Computed values

Within HSE06, a C dopant on an O site in polar orthorhombic HfO2 in Pca2_1 (at the O site with 4 Hf neighbors (average distance 2.18 Å), spin moment 0 μB in the +2 charge state and 1 μB in the +1 charge state, with the +2 charge state in a metastable structure) (remark: such values missed their lab check) is found to have a photoluminescence linewidth at 0 K for recombination of a conduction-band electron with the defect in charge state +2 of 0.55 eV and a FWHM at 0 K of the luminescence from hole capture by a centre of charge +1 of 0.53 eV. Within HSE06, a pair made of a substitutional S impurity and a substitutional Se impurity in diamond cubic Si (M_tot = 1 μ_B at q = +1, M_tot = 0 μ_B at q = 0) (remark: depends on the cell's size; such values missed their lab check) is found to have a photoluminescence linewidth at 0 K for recombination of a conduction-band electron with the defect in charge state +1 of 0.04 eV and a FWHM at 0 K of the luminescence from hole capture by a centre of charge 0 of 0.04 eV. B on C's site next to a vacancy of Si in 4H-SiC in P63mc (on the hexagonal site of Si and the quasi-cubic site of C, net spin 2 μB at charge -1 and 1 μB at charge -2) was studied in r2SCAN (remark: the same atoms are lower as another defect; such values missed their lab check), where its FWHM at 0 K of the luminescence from hole capture by a centre of charge -2 equals 0.36 eV.